{"compound": "BaMg2Si2O7", "space_group": "C2/c", "method": "r²SCAN", "static dielectric constant": 9.2}
{"compound": "FePt4Zn", "space_group": "P4/mmm", "method": "PET-OMat-S (machine-learned potential)", "volume [Å³/atom]": 14.7}
{"compound": "AlNi4Ti5", "space_group": "P4/mmm", "method": "GGA-PBEsol", "bulk modulus [GPa]": 154}
{"compound": "F6ReSr", "space_group": "R-3m", "system": "with the lattice vectors of BaReF6", "method": "DD-RSH-CAM", "largest spin moment on one atom [μB]": 1.910}